Relaxed structures from a DFT study of La in place of Al at the 180° domain wall on (10-10) in wurtzite AlN

They can include metastable forms and reference structures, such as a clean host or a free molecule. Learned potentials proposed many of the starting structures, and made any amorphous part.

The defect with the wall at one place (Al215LaN216), relaxed in r2SCAN+rVV10:
432
Lattice="14.9181 0 0 0 12.4148 0 -0.0006 1.5534 24.2525" pbc="T T T"
N 2.725 2.243 0.942
Al 4.644 2.243 0.948
N 7.696 2.242 0.942
Al 9.615 2.242 0.947
N 12.667 2.243 0.939
Al 14.587 2.243 0.943
N 2.726 5.346 0.94
Al 4.644 5.346 0.947
N 7.696 5.346 0.94
Al 9.615 5.346 0.946
N 12.667 5.346 0.937
Al 14.587 5.347 0.938
N 2.724 8.45 0.94
Al 4.644 8.45 0.947
N 12.668 8.449 0.938
Al 14.588 8.449 0.942
N 7.696 8.45 0.941
Al 9.616 8.45 0.947
N 2.724 11.554 0.941
Al 4.644 11.554 0.948
N 7.696 11.554 0.941
Al 9.616 11.553 0.947
N 12.668 11.554 0.939
Al 14.588 11.553 0.943
N 0.254 0.691 1.805
Al 2.141 0.691 1.801
N 5.227 0.691 1.813
Al 7.114 0.691 1.803
N 10.198 0.69 1.813
Al 12.086 0.691 1.8
N 0.254 3.798 1.803
Al 2.141 3.796 1.799
N 5.228 3.795 1.813
Al 7.114 3.795 1.802
N 10.198 3.795 1.813
Al 12.084 3.795 1.799
N 0.254 6.895 1.803
Al 2.141 6.897 1.799
N 5.227 6.898 1.812
Al 7.114 6.898 1.802
N 10.198 6.898 1.813
Al 12.084 6.897 1.799
N 0.254 10.001 1.805
Al 2.141 10.001 1.8
N 5.227 10.002 1.813
Al 7.114 10.002 1.802
N 10.199 10.002 1.813
Al 12.086 10.002 1.8
N 2.731 0.692 3.598
Al 4.626 0.692 3.605
N 7.704 0.691 3.601
Al 9.598 0.691 3.606
N 12.676 0.692 3.598
Al 14.572 0.694 3.595
N 2.733 3.798 3.595
Al 4.626 3.796 3.604
N 7.704 3.796 3.599
Al 9.598 3.796 3.605
N 12.675 3.797 3.596
Al 14.57 3.801 3.591
N 2.733 6.895 3.595
Al 4.627 6.897 3.604
N 7.704 6.897 3.599
Al 9.598 6.897 3.605
N 12.675 6.896 3.596
Al 14.57 6.892 3.591
N 2.731 10.001 3.598
Al 4.626 10.001 3.605
N 7.704 10.002 3.6
Al 9.598 10.002 3.606
N 12.676 10.001 3.598
Al 14.572 9.999 3.595
Al 2.143 2.247 4.485
N 5.219 2.244 4.492
Al 7.116 2.244 4.491
N 10.188 2.244 4.492
Al 12.085 2.245 4.487
N 0.245 2.254 4.468
N 0.243 5.346 4.49
Al 2.143 5.346 4.49
N 5.218 5.346 4.495
Al 7.116 5.346 4.493
N 10.189 5.346 4.497
Al 12.087 5.346 4.492
N 0.245 8.439 4.468
Al 2.143 8.446 4.485
N 5.219 8.448 4.492
Al 7.116 8.449 4.491
N 10.188 8.449 4.492
Al 12.085 8.448 4.487
N 0.244 11.554 4.474
Al 2.142 11.554 4.488
N 5.217 11.554 4.492
Al 7.115 11.554 4.492
N 10.191 11.554 4.495
Al 12.09 11.554 4.489
Al 14.568 2.265 6.25
Al 14.568 8.428 6.25
Al 4.627 2.247 6.283
N 7.703 2.246 6.284
Al 9.599 2.247 6.283
N 12.67 2.248 6.28
N 2.733 2.252 6.275
N 2.728 5.347 6.283
Al 4.626 5.347 6.286
N 7.703 5.347 6.285
Al 9.599 5.347 6.289
N 12.674 5.347 6.287
Al 14.572 5.347 6.284
N 2.733 8.441 6.275
Al 4.627 8.446 6.283
N 7.703 8.447 6.284
Al 9.599 8.446 6.283
N 12.67 8.445 6.28
N 2.727 11.554 6.283
Al 4.624 11.554 6.283
N 7.703 11.554 6.284
Al 9.599 11.554 6.286
N 12.676 11.554 6.284
Al 14.58 11.554 6.264
N 0.246 0.725 7.104
N 0.246 9.968 7.104
Al 2.143 0.7 7.166
N 5.217 0.692 7.17
Al 7.107 0.693 7.17
N 10.184 0.696 7.178
Al 12.083 0.694 7.171
N 0.24 3.796 7.177
Al 2.14 3.796 7.178
N 5.215 3.796 7.182
Al 7.112 3.797 7.18
N 10.188 3.795 7.184
Al 12.085 3.795 7.18
N 0.24 6.897 7.177
Al 2.14 6.898 7.178
N 5.215 6.897 7.182
Al 7.112 6.897 7.18
N 10.188 6.898 7.184
Al 12.085 6.898 7.18
Al 2.144 9.993 7.166
N 5.217 10.001 7.17
Al 7.107 10 7.17
N 10.184 9.997 7.178
Al 12.083 9.999 7.171
Al 14.586 0.713 8.88
Al 14.586 9.981 8.88
N 2.765 0.721 8.952
Al 4.648 0.704 8.967
N 7.671 0.7 8.966
Al 9.559 0.704 8.96
N 12.674 0.681 8.973
N 2.723 3.799 8.971
Al 4.622 3.799 8.975
N 7.704 3.8 8.971
Al 9.6 3.796 8.977
N 12.673 3.789 8.976
Al 14.575 3.791 8.971
N 2.723 6.895 8.971
Al 4.622 6.894 8.975
N 7.704 6.894 8.971
Al 9.6 6.897 8.977
N 12.673 6.904 8.976
Al 14.575 6.902 8.971
N 2.766 9.973 8.952
Al 4.648 9.989 8.967
N 7.671 9.993 8.966
Al 9.559 9.989 8.96
N 12.673 10.012 8.973
N 0.371 11.554 9.527
Al 2.203 11.554 9.787
N 10.091 11.554 9.824
Al 11.961 11.554 9.813
N 0.24 2.229 9.878
Al 2.152 2.243 9.871
N 10.176 2.237 9.879
Al 12.078 2.235 9.866
N 5.219 2.255 9.866
Al 7.1 2.254 9.858
N 0.236 5.347 9.865
Al 2.136 5.347 9.868
N 5.215 5.347 9.873
Al 7.109 5.347 9.865
N 10.188 5.347 9.872
Al 12.081 5.347 9.862
N 5.219 8.439 9.866
Al 7.1 8.439 9.858
N 0.24 8.464 9.878
Al 2.152 8.451 9.871
N 10.176 8.456 9.879
Al 12.078 8.458 9.866
N 5.197 11.554 9.876
Al 7.105 11.554 9.87
N 12.675 2.229 11.667
N 2.78 2.277 11.652
Al 4.653 2.26 11.668
N 7.673 2.256 11.654
Al 9.549 2.265 11.673
Al 14.577 2.33 11.695
N 2.743 5.347 11.659
Al 4.625 5.347 11.675
N 7.712 5.347 11.658
Al 9.597 5.347 11.673
N 12.668 5.347 11.656
Al 14.557 5.347 11.662
N 2.78 8.417 11.652
Al 4.653 8.434 11.668
N 7.673 8.438 11.654
Al 9.549 8.429 11.674
Al 14.577 8.364 11.695
N 12.675 8.465 11.667
N 2.663 11.555 11.673
Al 4.598 11.554 11.675
N 7.702 11.554 11.657
Al 9.618 11.554 11.674
N 12.244 11.554 11.653
La 14.563 11.555 11.696
Al 2.157 3.805 12.535
N 5.214 3.806 12.549
Al 7.123 3.805 12.536
N 10.171 3.797 12.542
Al 12.089 3.796 12.533
N 0.236 3.855 12.547
N 0.236 6.839 12.547
Al 2.157 6.889 12.536
N 5.213 6.888 12.549
Al 7.123 6.889 12.536
N 10.171 6.896 12.542
Al 12.089 6.897 12.533
N 5.188 10.004 12.546
Al 7.132 10.006 12.534
Al 11.941 9.962 12.537
N 5.188 13.105 12.546
Al 7.132 13.103 12.534
Al 11.941 13.147 12.537
Al 2.24 9.93 12.596
N 10.055 9.961 12.585
N 10.055 13.147 12.585
Al 2.24 13.179 12.596
N 0.383 0.999 12.707
N 0.383 9.695 12.707
Al 0.336 3.797 14.425
N 2.258 3.79 14.418
Al 5.317 3.803 14.425
N 7.235 3.801 14.414
Al 10.277 3.795 14.425
N 12.2 3.794 14.41
Al 0.336 6.897 14.425
N 2.258 6.904 14.419
Al 5.317 6.891 14.425
N 7.235 6.894 14.414
Al 10.277 6.899 14.425
N 12.2 6.901 14.41
Al 5.308 9.996 14.429
N 7.226 9.997 14.415
N 12.166 10 14.404
Al 5.307 13.113 14.429
N 7.226 13.112 14.415
N 12.166 13.109 14.404
Al 0.426 9.94 14.512
N 2.343 10.005 14.481
Al 10.231 9.997 14.452
N 2.344 13.104 14.481
Al 10.231 13.112 14.452
Al 0.426 13.17 14.512
Al 7.802 2.249 15.286
Al 12.781 2.24 15.279
Al 2.869 2.264 15.313
N 4.75 2.258 15.305
N 9.688 2.257 15.311
N 14.669 2.271 15.345
Al 2.836 5.347 15.282
N 4.725 5.347 15.297
Al 7.816 5.347 15.283
N 9.703 5.347 15.294
Al 12.785 5.347 15.278
N 14.673 5.347 15.3
Al 2.869 8.43 15.313
N 4.749 8.437 15.305
Al 7.802 8.445 15.286
N 9.688 8.438 15.311
N 14.669 8.424 15.345
Al 12.781 8.455 15.279
Al 2.894 11.555 15.33
N 4.77 11.554 15.312
Al 7.788 11.555 15.286
N 9.675 11.555 15.311
Al 12.783 11.555 15.253
N 14.694 11.555 15.259
Al 5.334 2.247 17.099
N 7.225 2.244 17.088
Al 10.298 2.248 17.096
N 12.191 2.245 17.08
Al 0.355 2.26 17.119
N 2.253 2.252 17.101
Al 0.351 5.347 17.093
N 2.249 5.347 17.084
Al 5.327 5.347 17.09
N 7.223 5.347 17.081
Al 10.3 5.347 17.088
N 12.194 5.347 17.078
Al 0.355 8.434 17.118
N 2.253 8.443 17.101
Al 5.334 8.448 17.099
Al 10.298 8.446 17.096
N 12.191 8.45 17.08
N 7.225 8.45 17.088
Al 0.355 11.555 17.088
N 2.252 11.555 17.105
Al 5.34 11.555 17.105
N 7.228 11.555 17.093
Al 10.301 11.555 17.091
N 12.202 11.555 17.064
Al 2.84 3.802 17.987
N 4.737 3.799 17.984
Al 7.811 3.797 17.978
N 9.708 3.799 17.983
Al 12.78 3.797 17.975
N 14.678 3.805 17.997
Al 2.84 6.892 17.987
N 4.737 6.896 17.984
Al 7.811 6.897 17.978
N 9.708 6.895 17.983
Al 12.78 6.898 17.974
N 14.678 6.889 17.996
Al 2.839 9.999 17.987
N 4.737 10.001 17.983
Al 7.815 10.002 17.979
N 9.712 10.002 17.981
Al 12.782 10.003 17.967
N 14.682 10.004 17.978
Al 2.839 13.111 17.988
N 4.737 13.109 17.984
Al 7.815 13.107 17.979
N 9.712 13.107 17.981
Al 12.782 13.107 17.968
N 14.682 13.106 17.978
Al 0.35 3.8 19.783
N 2.249 3.798 19.777
Al 5.324 3.797 19.776
N 7.222 3.796 19.771
Al 10.295 3.797 19.774
N 12.192 3.796 19.768
Al 0.35 6.895 19.782
N 2.249 6.896 19.777
Al 5.324 6.898 19.776
N 7.222 6.899 19.771
Al 10.295 6.898 19.774
N 12.192 6.899 19.768
Al 0.35 10.004 19.773
N 2.248 10.002 19.777
Al 5.325 10.002 19.776
N 7.223 10.003 19.771
Al 10.297 10.003 19.772
N 12.196 10.004 19.763
Al 0.35 13.106 19.774
N 2.248 13.108 19.777
Al 5.325 13.108 19.776
N 7.223 13.107 19.771
Al 10.298 13.107 19.773
N 12.196 13.106 19.764
Al 2.84 2.245 20.663
N 4.735 2.245 20.666
Al 7.813 2.244 20.659
N 9.708 2.244 20.664
Al 12.785 2.244 20.655
N 14.68 2.243 20.664
Al 2.841 5.347 20.666
N 4.736 5.347 20.668
Al 7.813 5.347 20.66
N 9.707 5.347 20.666
Al 12.784 5.347 20.658
N 14.678 5.347 20.673
Al 2.84 8.45 20.662
N 4.735 8.45 20.666
Al 7.813 8.451 20.658
N 9.708 8.451 20.663
Al 12.785 8.452 20.654
N 14.679 8.452 20.663
Al 2.84 11.555 20.661
N 4.735 11.555 20.665
Al 7.814 11.555 20.659
N 9.709 11.555 20.663
Al 12.785 11.555 20.654
N 14.68 11.555 20.664
N 12.184 2.243 22.448
N 12.183 5.347 22.45
N 12.184 8.452 22.447
N 12.185 11.555 22.447
Al 0.352 2.243 22.462
N 2.239 2.244 22.454
Al 5.326 2.244 22.463
N 7.213 2.244 22.451
Al 10.297 2.244 22.461
Al 0.352 5.347 22.465
N 2.239 5.348 22.456
Al 5.326 5.347 22.464
N 7.213 5.347 22.452
Al 10.297 5.347 22.462
Al 0.352 8.452 22.46
N 2.239 8.451 22.453
Al 5.326 8.451 22.462
N 7.213 8.451 22.451
Al 10.297 8.452 22.461
Al 0.352 11.555 22.461
N 2.24 11.555 22.453
Al 5.326 11.555 22.463
N 7.213 11.555 22.451
Al 10.298 11.555 22.461
Al 2.824 3.796 23.319
N 4.743 3.796 23.324
Al 7.796 3.795 23.318
N 9.715 3.795 23.324
Al 12.767 3.795 23.314
N 14.686 3.795 23.321
Al 2.824 6.9 23.318
N 4.744 6.9 23.323
Al 7.796 6.9 23.317
N 9.715 6.9 23.322
Al 12.766 6.9 23.312
N 14.685 6.901 23.318
Al 2.824 10.003 23.317
N 4.743 10.003 23.323
Al 7.796 10.003 23.317
N 9.715 10.003 23.323
Al 12.767 10.003 23.313
N 14.686 10.003 23.319
Al 2.823 13.107 23.318
N 4.743 13.107 23.323
Al 7.796 13.107 23.317
N 9.715 13.107 23.323
Al 12.767 13.107 23.314
N 14.686 13.106 23.32

The defect with the wall at one place (Al215LaN216), relaxed in r2SCAN+rVV10:
432
Lattice="14.9181 0 0 0 12.4148 0 -0.0006 1.5534 24.2525" pbc="T T T"
N 2.726 2.243 0.941
Al 4.645 2.243 0.947
N 7.697 2.242 0.941
Al 9.616 2.242 0.947
N 12.668 2.243 0.94
Al 14.588 2.243 0.944
N 2.727 5.346 0.939
Al 4.645 5.346 0.946
N 7.697 5.346 0.94
Al 9.616 5.346 0.945
N 12.667 5.346 0.938
Al 14.587 5.347 0.94
N 2.726 8.45 0.94
Al 4.645 8.45 0.947
N 7.697 8.45 0.94
Al 9.616 8.45 0.946
N 12.668 8.449 0.939
Al 14.588 8.449 0.943
N 2.726 11.553 0.941
Al 4.645 11.553 0.947
N 7.697 11.553 0.941
Al 9.616 11.553 0.946
N 12.668 11.553 0.94
Al 14.589 11.553 0.944
N 0.255 0.691 1.806
Al 2.142 0.691 1.801
N 5.228 0.691 1.813
Al 7.115 0.691 1.803
N 10.199 0.69 1.813
Al 12.087 0.691 1.801
N 0.255 3.798 1.803
Al 2.143 3.796 1.799
N 5.229 3.795 1.812
Al 7.115 3.795 1.802
N 10.199 3.795 1.812
Al 12.085 3.796 1.8
N 0.255 6.895 1.804
Al 2.143 6.897 1.799
N 5.229 6.898 1.812
Al 7.115 6.898 1.802
N 10.198 6.898 1.812
Al 12.085 6.897 1.8
N 0.255 10.001 1.805
Al 2.142 10.001 1.8
N 5.228 10.001 1.812
Al 7.115 10.002 1.802
N 10.199 10.002 1.813
Al 12.087 10.001 1.801
N 2.733 0.692 3.598
Al 4.628 0.692 3.605
N 7.706 0.691 3.601
Al 9.6 0.691 3.606
N 12.678 0.692 3.599
Al 14.574 0.694 3.596
N 2.735 3.798 3.595
Al 4.629 3.796 3.604
N 7.706 3.796 3.599
Al 9.599 3.796 3.604
N 12.676 3.797 3.597
Al 14.571 3.802 3.592
N 2.735 6.895 3.595
Al 4.629 6.897 3.604
N 7.706 6.897 3.599
Al 9.599 6.897 3.604
N 12.676 6.896 3.597
Al 14.571 6.891 3.592
N 2.733 10.001 3.598
Al 4.628 10.001 3.605
N 7.706 10.002 3.6
Al 9.6 10.002 3.606
N 12.678 10 3.599
Al 14.574 9.998 3.596
Al 2.146 2.247 4.485
N 5.221 2.244 4.492
Al 7.118 2.244 4.492
N 10.19 2.244 4.492
Al 12.088 2.245 4.488
N 0.247 2.254 4.469
N 0.245 5.346 4.492
Al 2.146 5.346 4.49
N 5.22 5.346 4.495
Al 7.118 5.346 4.494
N 10.191 5.346 4.497
Al 12.089 5.346 4.494
N 0.247 8.438 4.469
Al 2.146 8.445 4.485
N 5.221 8.448 4.492
Al 7.118 8.448 4.492
N 10.191 8.448 4.492
Al 12.087 8.448 4.489
N 0.247 11.554 4.474
Al 2.145 11.554 4.487
N 5.219 11.554 4.492
Al 7.117 11.554 4.492
N 10.193 11.554 4.495
Al 12.092 11.554 4.491
Al 14.571 2.266 6.25
Al 14.571 8.427 6.25
Al 4.63 2.247 6.283
N 7.706 2.246 6.284
Al 9.602 2.247 6.283
N 12.673 2.248 6.282
N 2.736 2.253 6.274
N 2.731 5.347 6.283
Al 4.628 5.346 6.286
N 7.705 5.346 6.286
Al 9.602 5.346 6.289
N 12.677 5.346 6.289
Al 14.575 5.346 6.286
N 2.736 8.44 6.274
Al 4.63 8.446 6.283
N 7.706 8.447 6.284
Al 9.602 8.446 6.283
N 12.673 8.445 6.282
N 2.73 11.554 6.282
Al 4.628 11.554 6.283
N 7.707 11.554 6.285
Al 9.602 11.554 6.286
N 12.679 11.554 6.286
Al 14.583 11.554 6.264
N 0.25 0.726 7.102
N 0.25 9.967 7.102
Al 2.148 0.701 7.165
N 5.221 0.692 7.17
Al 7.111 0.693 7.172
N 10.188 0.696 7.178
Al 12.086 0.693 7.175
N 0.243 3.796 7.18
Al 2.144 3.796 7.178
N 5.218 3.796 7.183
Al 7.116 3.796 7.182
N 10.191 3.795 7.185
Al 12.088 3.795 7.184
N 0.243 6.897 7.18
Al 2.144 6.897 7.178
N 5.218 6.897 7.183
Al 7.116 6.897 7.182
N 10.191 6.898 7.185
Al 12.088 6.898 7.184
Al 2.148 9.992 7.165
N 5.221 10.001 7.17
Al 7.111 10 7.172
N 10.188 9.997 7.178
Al 12.086 10 7.176
N 2.772 0.722 8.95
Al 14.589 0.715 8.875
N 2.772 9.972 8.95
Al 14.589 9.979 8.875
Al 4.654 0.704 8.966
N 7.673 0.701 8.969
Al 9.561 0.705 8.959
N 12.679 0.679 8.979
N 2.726 3.8 8.971
Al 4.625 3.799 8.974
N 7.707 3.799 8.973
Al 9.603 3.796 8.976
N 12.677 3.788 8.98
Al 14.578 3.791 8.975
N 2.726 6.894 8.971
Al 4.625 6.894 8.974
N 7.707 6.894 8.973
Al 9.602 6.897 8.976
N 12.677 6.905 8.98
Al 14.578 6.902 8.975
Al 4.654 9.989 8.966
N 7.673 9.993 8.969
Al 9.561 9.988 8.959
N 12.678 10.014 8.979
N 0.38 11.554 9.514
Al 2.212 11.554 9.784
N 10.093 11.554 9.819
Al 11.96 11.554 9.823
N 0.246 2.226 9.882
Al 2.159 2.243 9.873
N 10.181 2.238 9.877
Al 12.085 2.234 9.877
N 5.222 2.255 9.868
Al 7.106 2.254 9.867
N 0.24 5.347 9.87
Al 2.142 5.347 9.874
N 5.218 5.347 9.874
Al 7.115 5.347 9.872
N 10.191 5.347 9.873
Al 12.087 5.347 9.87
N 5.222 8.439 9.868
Al 7.106 8.439 9.867
N 0.246 8.467 9.882
Al 2.159 8.45 9.873
N 10.18 8.455 9.877
Al 12.085 8.459 9.877
N 5.203 11.554 9.877
Al 7.115 11.554 9.88
N 12.677 2.23 11.674
N 2.771 2.275 11.654
Al 4.654 2.257 11.665
N 7.672 2.253 11.663
Al 9.56 2.264 11.666
Al 14.589 2.325 11.698
N 2.738 5.347 11.664
Al 4.63 5.347 11.67
N 7.705 5.347 11.665
Al 9.602 5.347 11.667
N 12.668 5.347 11.662
Al 14.567 5.347 11.664
N 2.771 8.419 11.654
Al 4.654 8.437 11.665
N 7.672 8.44 11.663
Al 9.56 8.43 11.666
Al 14.589 8.369 11.698
N 12.677 8.464 11.674
N 2.652 11.554 11.668
Al 4.601 11.554 11.67
N 7.71 11.554 11.667
Al 9.646 11.554 11.669
N 12.235 11.554 11.665
La 14.558 11.555 11.664
Al 2.143 3.805 12.562
N 5.22 3.804 12.575
Al 7.107 3.803 12.565
N 10.185 3.798 12.564
Al 12.079 3.797 12.559
N 0.248 3.853 12.579
N 0.248 6.841 12.579
Al 2.143 6.889 12.562
N 5.22 6.89 12.575
Al 7.107 6.891 12.565
N 10.185 6.895 12.564
Al 12.079 6.897 12.559
Al 2.209 9.931 12.607
N 5.202 10.006 12.567
Al 7.112 10.009 12.557
N 10.091 9.956 12.594
Al 11.956 9.963 12.583
N 5.202 13.103 12.567
Al 7.112 13.1 12.557
Al 11.956 13.146 12.583
Al 2.209 13.178 12.607
N 10.091 13.153 12.594
N 0.378 0.985 12.748
N 0.378 9.709 12.748
N 12.684 10.001 14.34
N 12.684 13.108 14.34
N 2.733 3.796 14.362
Al 4.622 3.798 14.371
N 7.713 3.798 14.356
Al 9.599 3.797 14.367
N 12.682 3.795 14.351
Al 14.576 3.807 14.38
N 2.733 6.898 14.362
Al 4.622 6.896 14.371
N 7.713 6.896 14.356
Al 9.599 6.897 14.367
N 12.682 6.899 14.351
Al 14.576 6.888 14.38
Al 14.584 9.936 14.442
N 2.775 9.995 14.4
Al 4.649 9.999 14.386
N 7.681 10 14.368
Al 9.559 9.993 14.388
N 2.775 13.114 14.4
Al 4.649 13.11 14.386
N 7.681 13.109 14.368
Al 9.559 13.115 14.388
Al 14.584 13.173 14.442
N 10.177 2.246 15.238
Al 12.098 2.247 15.228
Al 2.151 2.251 15.249
N 5.212 2.255 15.24
Al 7.122 2.253 15.232
Al 2.149 5.347 15.235
N 5.207 5.347 15.236
Al 7.127 5.347 15.227
N 10.184 5.347 15.231
Al 12.103 5.347 15.225
Al 2.151 8.443 15.249
N 5.212 8.439 15.24
Al 7.122 8.441 15.232
N 10.177 8.448 15.238
Al 12.098 8.447 15.228
N 0.237 11.555 15.222
Al 2.172 11.555 15.233
N 5.214 11.555 15.245
Al 7.119 11.554 15.236
N 10.172 11.555 15.225
Al 12.097 11.555 15.214
N 0.227 2.289 15.309
N 0.231 5.347 15.255
N 0.227 8.405 15.309
N 2.264 2.247 17.128
Al 5.308 2.246 17.117
N 7.23 2.245 17.109
Al 10.282 2.246 17.115
N 12.202 2.245 17.105
Al 0.337 5.347 17.128
N 2.258 5.347 17.114
Al 5.31 5.347 17.114
N 7.23 5.347 17.104
Al 10.283 5.347 17.11
N 12.203 5.347 17.104
N 2.264 8.448 17.128
Al 5.308 8.448 17.117
N 7.23 8.45 17.109
Al 10.282 8.448 17.115
N 12.202 8.45 17.105
Al 0.34 11.555 17.115
N 2.254 11.555 17.113
Al 5.312 11.555 17.12
N 7.232 11.555 17.112
Al 10.282 11.555 17.107
N 12.204 11.555 17.094
Al 0.346 2.259 17.158
Al 0.346 8.435 17.158
Al 2.844 3.8 17.98
N 4.73 3.798 17.986
Al 7.812 3.797 17.969
N 9.699 3.797 17.981
Al 12.784 3.797 17.972
N 14.669 3.805 18.008
Al 2.844 6.895 17.98
N 4.73 6.896 17.985
Al 7.812 6.898 17.969
N 9.699 6.897 17.981
Al 12.784 6.897 17.972
N 14.669 6.889 18.008
Al 2.842 10.004 17.975
N 4.729 10.003 17.983
Al 7.812 10.002 17.97
N 9.701 10.003 17.977
Al 12.784 10.003 17.965
N 14.672 10.005 17.986
Al 2.842 13.105 17.976
N 4.729 13.107 17.984
Al 7.812 13.108 17.97
N 9.701 13.106 17.977
Al 12.784 13.106 17.966
N 14.672 13.104 17.987
Al 0.352 3.8 19.793
N 2.249 3.798 19.778
Al 5.326 3.796 19.779
N 7.222 3.796 19.769
Al 10.296 3.796 19.776
N 12.19 3.796 19.769
Al 0.352 6.895 19.792
N 2.249 6.897 19.777
Al 5.326 6.898 19.779
N 7.222 6.899 19.768
Al 10.295 6.898 19.776
N 12.19 6.899 19.769
Al 0.351 10.006 19.781
N 2.248 10.004 19.773
Al 5.326 10.003 19.777
N 7.221 10.003 19.768
Al 10.297 10.003 19.773
N 12.192 10.004 19.764
Al 0.351 13.104 19.782
N 2.248 13.106 19.773
Al 5.326 13.107 19.778
N 7.221 13.107 19.769
Al 10.297 13.106 19.773
N 12.193 13.106 19.764
Al 2.839 2.243 20.659
N 4.735 2.244 20.664
Al 7.811 2.244 20.655
N 9.706 2.243 20.661
Al 12.782 2.243 20.654
N 14.679 2.242 20.667
Al 2.841 5.347 20.663
N 4.736 5.347 20.666
Al 7.811 5.347 20.656
N 9.706 5.347 20.663
Al 12.781 5.347 20.657
N 14.677 5.347 20.677
Al 2.839 8.452 20.658
N 4.735 8.451 20.664
Al 7.811 8.451 20.655
N 9.706 8.452 20.661
Al 12.782 8.452 20.654
N 14.679 8.453 20.666
Al 2.839 11.555 20.659
N 4.735 11.555 20.664
Al 7.811 11.555 20.655
N 9.707 11.555 20.661
Al 12.782 11.555 20.654
N 14.678 11.555 20.667
N 7.213 2.244 22.45
N 12.184 2.243 22.449
N 7.213 8.451 22.449
N 12.183 8.452 22.448
N 7.213 11.555 22.449
N 12.184 11.555 22.448
Al 0.352 2.243 22.464
N 2.24 2.244 22.453
Al 5.326 2.244 22.462
Al 10.297 2.244 22.46
Al 0.353 5.347 22.469
N 2.24 5.347 22.456
Al 5.327 5.347 22.463
N 7.213 5.347 22.451
Al 10.296 5.347 22.461
N 12.182 5.347 22.451
Al 0.352 8.453 22.462
N 2.24 8.452 22.452
Al 5.326 8.452 22.461
Al 10.297 8.452 22.459
Al 0.352 11.555 22.463
N 2.24 11.555 22.452
Al 5.326 11.555 22.462
Al 10.297 11.555 22.46
Al 2.824 3.795 23.318
N 4.744 3.795 23.323
Al 7.796 3.795 23.316
N 9.715 3.795 23.322
Al 12.767 3.795 23.315
N 14.686 3.794 23.323
Al 2.825 6.9 23.316
N 4.745 6.9 23.322
Al 7.795 6.9 23.315
N 9.715 6.9 23.321
Al 12.766 6.9 23.313
N 14.685 6.901 23.319
Al 2.824 10.003 23.317
N 4.744 10.003 23.322
Al 7.796 10.003 23.316
N 9.715 10.003 23.321
Al 12.767 10.003 23.314
N 14.686 10.003 23.321
Al 2.824 13.107 23.317
N 4.744 13.107 23.323
Al 7.796 13.107 23.316
N 9.715 13.107 23.322
Al 12.767 13.106 23.315
N 14.686 13.106 23.321
